formula, theory, remark, differential O adsorption energy at the final coverage [eV], average adsorption energy per O atom [eV]
"oxygen on Rh(111), after 270 L of O2 at 665 K", r2SCAN (VASP), -, -1.06, -1.78
"oxygen on Co(0001), after 1000 L of O2 at 600 K", BEEF-vdW (VASP), -, -1.31, -1.95
chemisorbed oxygen on Ru(0001) dosed at 400 K with 30 L of O₂, the mean of r2SCAN and BEEF-vdW, -, -1.92, -2.39
chemisorbed oxygen on Pt(111) dosed at 200 K with 30 L of O₂, the mean of r2SCAN and BEEF-vdW, a saddle wasn't confirmed, -1.08, -1.08
chemisorbed oxygen on Nb(110) dosed at 400 K with 1000 L of O₂, PET-MAD (a learned potential), -, -4.93, -5.45
"oxygen on a monolayer of Pt on Ir(111), after 1 L of O2 at 450 K", r2SCAN (VASP), -, -0.73, -0.66
O_ads on Ru(0001) covered with one monolayer of Pt and then dosed with 3 L of O₂ at 350 K, BEEF-vdW (VASP), -, -0.30, -0.25
O_ads on Pt(111) covered with one monolayer of Rh and then dosed with 7 L of O₂ at 600 K, r2SCAN (VASP), -, -2.70, -2.68